According to r²SCAN+rVV10, wurtzite Al0.75Sc0.25N co-doped with Ca (2.08% of cation sites) and Hf (2.08% of cation sites) (stress-free, single Al34Sc12HfCaN48 special quasirandom structure, lowest-barrier path found without constraints for polarization reversal in 48 formula units) has a volume per cation site (at the transition state) of 23.21 Å³, a c/a ratio (at the transition state) of 1.549 and a computed band gap (at the transition state) of 3.39 eV.
According to HSE06-D3//r²SCAN+rVV10, SF6 adsorbate on dimerized Si0.5Ge0.5(100), 2×1 reconstruction, every dimer atom carrying exactly one H (molecular adsorption, coverage 0.82 nm⁻²) (remark: not checked against measurements; one random arrangement of the alloy; at best metastable, as a reacted form is lower in r2SCAN+rVV10) has an adsorption energy (negative if bound) of -0.25 eV.